Within DFT (PBEsol), GeSi5 (P2/c) is found to have a d_min (non-H atoms only) of 2.355 Å.